Simulation summary

CaI$_{2}$ in P4$_{2}$/mnm, tetragonal by PW91 -> calculated E$_{g}$ (direct) 3.301 eV
NiPtAu$_{2}$ in P$\bar{6}$m2, hexagonal, in the PdPtAu$_{2}$ lattice by DFT-LDA -> calculated electronic band gap 0.0 eV
IrCu$_{2}$Al$_{3}$ in Cmmm, orthorhombic by r²SCAN -> a 4.199 Å, unit-cell edge length b 12.55 Å, c 2.980 Å, ρ$_{calc}$ 8.465 g cm⁻³, average nearest-neighbour interatomic distance 2.554 Å, smallest first-neighbour distance of aluminum 2.548 Å
Ta$_{2}$NbPO$_{10}$ in Pmm2, orthorhombic by SevenNet-l3i5 (machine-learned potential) -> mean atomic volume 12 Å³/atom
HfNbV$_{2}$O$_{8}$ in P2, monoclinic, opposite spins on successive (001) layers by GGA-PBE -> mean atomic volume 13 Å³/atom
YTiCo$_{11}$ in Imm2, orthorhombic by GGA-PBE -> ΔE$_{f}$ -0.1 eV/atom
Sr$_{2}$HfTiO$_{6}$ in P4/mmm, tetragonal by revTPSS -> mean atomic volume 13 Å³/atom
GeSe$_{2}$, two-dimensional crystal by HSE -> IP 5.6 eV